DFT results

Crystal	Space group	Case	Functional	Remark	Result
hexagonal LaMgAg	No. 189	r2SCAN structure	PBEsol + Boltzmann transport with a constant mean free path	the same calculation in r2SCAN missed its lab check	low-field Hall coefficient R0 for H ∥ a at T = 295 K -0.242 ×10⁻¹⁰ m³/C; ordinary weak-field Hall coefficient at 295 K with the field along the c axis (negative for electron-like carriers) 6.56 ×10⁻¹⁰ m³/C; ordinary Hall effect (OHE) coefficient averaged over orientations at 295 K (weak field, negative for electrons) 2.03 ×10⁻¹⁰ m³/C
tetragonal CsAgCl₃	No. 139	r2SCAN structure	HSE06 + Boltzmann transport with a constant relaxation time	the same calculation in r2SCAN missed its lab check on Hall coefficients for a constant mean free path; without dispersion, so weakly bound layers or chains may lie too far apart; the mean Hall coefficient's sign depends on the scattering that is assumed; so anisotropic that a polycrystal's value can lie far from the mean	low-field Hall coefficient R0 for H ∥ a at T = 295 K 35.2 ×10⁻¹⁰ m³/C; ordinary weak-field Hall coefficient at 295 K with the field along the c axis (negative for electron-like carriers) -45.2 ×10⁻¹⁰ m³/C; ordinary Hall effect (OHE) coefficient averaged over orientations at 295 K (weak field, negative for electrons) 8.41 ×10⁻¹⁰ m³/C
orthorhombic Pd₃Bi	No. 51	r2SCAN structure, axes c < b < a	LAK + Boltzmann transport with a constant mean free path	the same calculation in r2SCAN missed its lab check; a component's sign depends on the scattering that is assumed	low-field Hall coefficient R0 for H ∥ a at T = 295 K -0.574 ×10⁻¹⁰ m³/C; initial slope dρ_H/dB of the ordinary Hall resistivity for B ∥ b at 295 K (negative if electron-like) -3.44 ×10⁻¹⁰ m³/C; ordinary weak-field Hall coefficient at 295 K with the field along the c axis (negative for electron-like carriers) -0.687 ×10⁻¹⁰ m³/C; ordinary Hall effect (OHE) coefficient averaged over orientations at 295 K (weak field, negative for electrons) -1.57 ×10⁻¹⁰ m³/C
tetragonal LaRh₂Ge₂	No. 139	r2SCAN structure	r²SCAN+SOC + Boltzmann transport with a constant relaxation time	the same calculation in r2SCAN missed its lab check on Hall coefficients for a constant mean free path; a component's sign depends on the scattering that is assumed; so anisotropic that a polycrystal's value can lie far from the mean	low-field Hall coefficient R0 for H ∥ a at T = 295 K 4.93 ×10⁻¹⁰ m³/C; ordinary weak-field Hall coefficient at 295 K with the field along the c axis (negative for electron-like carriers) 2.27 ×10⁻¹⁰ m³/C; ordinary Hall effect (OHE) coefficient averaged over orientations at 295 K (weak field, negative for electrons) 4.04 ×10⁻¹⁰ m³/C
orthorhombic SrPtIn₂	No. 63	r2SCAN structure, axes a < c < b	r²SCAN+SOC + Boltzmann transport with a constant mean free path	the same calculation in r2SCAN missed its lab check	low-field Hall coefficient R0 for H ∥ a at T = 295 K -6.14 ×10⁻¹⁰ m³/C; initial slope dρ_H/dB of the ordinary Hall resistivity for B ∥ b at 295 K (negative if electron-like) 2.77 ×10⁻¹⁰ m³/C; ordinary weak-field Hall coefficient at 295 K with the field along the c axis (negative for electron-like carriers) -2.04 ×10⁻¹⁰ m³/C; ordinary Hall effect (OHE) coefficient averaged over orientations at 295 K (weak field, negative for electrons) -1.80 ×10⁻¹⁰ m³/C
cubic CrGa₄	No. 229	r2SCAN structure	r²SCAN+SOC + Boltzmann transport with a constant relaxation time	the same calculation in r2SCAN missed its lab check on Hall coefficients for a constant mean free path; the mean Hall coefficient's sign depends on the scattering that is assumed; may not be converged	normal Hall coefficient at 295 K (low field, negative for n-type conduction) -6.40 ×10⁻¹⁰ m³/C
γ-TiCu	-	r2SCAN structure	PBEsol + Boltzmann transport with a constant mean free path	the same calculation in r2SCAN missed its lab check; a component's sign depends on the scattering that is assumed	low-field Hall coefficient R0 for H ∥ a at T = 295 K 1.28 ×10⁻¹⁰ m³/C; ordinary weak-field Hall coefficient at 295 K with the field along the c axis (negative for electron-like carriers) -0.103 ×10⁻¹⁰ m³/C; ordinary Hall effect (OHE) coefficient averaged over orientations at 295 K (weak field, negative for electrons) 0.817 ×10⁻¹⁰ m³/C
rhombohedral Sr₂Au₆Zn₃	No. 167	r2SCAN structure	PBEsol + Boltzmann transport with a constant relaxation time	the same calculation in r2SCAN missed its lab check on Hall coefficients for a constant mean free path; the mean Hall coefficient's sign depends on the scattering that is assumed	low-field Hall coefficient R0 for H ∥ a at T = 295 K -1.12 ×10⁻¹⁰ m³/C; ordinary weak-field Hall coefficient at 295 K with the field along the c axis (negative for electron-like carriers) 2.25 ×10⁻¹⁰ m³/C; ordinary Hall effect (OHE) coefficient averaged over orientations at 295 K (weak field, negative for electrons) 0.003 ×10⁻¹⁰ m³/C